{"formula": "Al4 Cu1 Ir1", "sg": "#124", "xc": "HSE06", "frequency of the lowest Γ-point optical mode (negative values denote imaginary frequencies) [cm^-1]": 63.16}
{"formula": "CaTiF6", "sg": "Fm-3m", "xc": "PBEsol", "isotropic shear modulus μ (Hill approximation) [GPa]": 25.32, "Young's modulus E in the Hill approximation [GPa]": 67.01, "elastic constant C11 [GPa]": 164.5, "elastic constant C12 [GPa]": 12.47, "elastic constant C44 [GPa]": 9.46}